Calculated properties

With HSE06, we obtain for BaAgSbSe3 in P2_1/m, monoclinic a conduction-band effective mass of 0.27 mₑ.
With r2SCAN, we obtain for Ga2SiSe in I-42d, tetragonal a conduction-band effective mass of 0.19 mₑ.
With PBEsol, we obtain for ordered Cd0.8Zn0.2Se0.2Te0.8 in Cm, monoclinic a conduction-band effective mass of 0.06 mₑ.
With PBEsol, we obtain for Ba3Mg5ZnSb6 in P31m a conduction-band effective mass of 0.31 mₑ.
Calculations on ordered CaSi0.5Ge0.5O3 in Fm-3m, cubic with r2SCAN yield a conduction-band effective mass of 0.32 mₑ.
With PBEsol+D3(BJ), we obtain for AlGaSe3 in Cc a conduction-band effective mass of 0.24 mₑ.
With TM, we obtain for MgAl2Se2S2 in C2, monoclinic (remark: doubtful) a conduction-band effective mass of 0.41 mₑ.
Calculations on ordered Mg0.25Cd0.75Se in P-43m, cubic with LDA yield a conduction-band effective mass of 0.09 mₑ.
With LDA, we obtain for Ag2SeS3 in Cc a conduction-band effective mass of 0.40 mₑ.
Calculations on Zn6SnO8 in Fm-3m, cubic with r2SCAN yield a conduction-band effective mass of 0.23 mₑ.
Calculations on Li2NbVSe4 in P-6m2, hexagonal with vdW-DF3-opt1 yield a conduction-band effective mass of 1.03 mₑ.
Calculations on Al2Te2Se in I41md with PBEsol (remark: doubtful) yield a conduction-band effective mass of 0.42 mₑ.
With LDA, we obtain for Ir4Sb3AsS4 in R3, rhombohedral a conduction-band effective mass of 0.42 mₑ.
Calculations on a free-standing 2D crystal of HgGaTeI in P3m1, trigonal (thickness 1 layer) with r2SCAN+rVV10 yield a conduction-band effective mass of 0.32 mₑ.
Calculations on RbKMgH4 in I4mm with r2SCAN yield a conduction-band effective mass of 0.47 mₑ.
Calculations on La2NiTiO6 in R-3, rhombohedral with PBEsol (remark: not the ground state; doubtful) yield a conduction-band effective mass of 1.01 mₑ.